Sc4RhAu2Ga [R-3m], at 6 GPa | WC | near-Fermi-level density of states (DOS, window half-width ≈ 0.2 eV): 0.651 states/eV per atom
Zr2Sn [I4/mcm] | MS2 | near-Fermi-level density of states (DOS, window half-width ≈ 0.2 eV): 0.457 states/eV per atom
Nb2Al [I4/mmm] | hybrid DFT (HSE06) | near-Fermi-level density of states (DOS, window half-width ≈ 0.2 eV): 0.854 states/eV per atom | Fermi velocity averaged over the Fermi surface: 3.341 10⁵ m/s
VPd2 [Immm], (010) plane strained biaxially by +2%, remaining dimensions unchanged | rev-vdW-DF2 | near-Fermi-level density of states (DOS, window half-width ≈ 0.2 eV): 0.891 states/eV per atom | Fermi velocity averaged over the Fermi surface: 3.756 10⁵ m/s